DFT results

Na$_4$CaC$_3$N$_6$ (Im$\bar{3}$m), (1 0 0) slab
functional: r2SCAN
ionization energy: 3.3 eV

NaGaSnO4 (Pnma), (001) surface
functional: r2SCAN
ionization energy: 7.0 eV

VHgO$_3$ (P$\bar{1}$), (0 1 1) slab
functional: r2SCAN
ionization energy: 7.9 eV

Sn$_{23}$O$_{44}$ (P2/m), (1 0 0) slab
functional: r2SCAN
ionization energy: 5.5 eV

Ga$_3$Zn$_2$N$_4$ (Pbam), (0 1 0) slab
functional: r2SCAN
ionization energy: 3.8 eV

WHo$_6$N$_6$F$_6$ (R$\bar{3}$), (0001) slab
functional: r2SCAN
remark: 4f levels left out
ionization energy: 4.6 eV

bismuthinite (bismuth sulfide), (1 0 0) slab
functional: r2SCAN+rVV10
ionization energy: 5.8 eV

ZnCdSbAs (P2$_1$2$_1$2$_1$), (0 0 1) slab
functional: r2SCAN
ionization energy: 4.7 eV

Nb$_4$MgLi$_2$O$_8$ (P2/m), (0 0 1) slab
functional: r2SCAN
ionization energy: 1.4 eV

GaBeBO$_4$ (I2$_1$2$_1$2$_1$), (0 1 1) slab
functional: r2SCAN
ionization energy: 6.4 eV

HfSr$_2$Te$_4$ (Pbam), (2 0 1) slab
functional: r2SCAN+rVV10
ionization energy: 4.6 eV

YTiTaO6 (P-3), (01-12) surface
functional: r2SCAN
ionization energy: 7.4 eV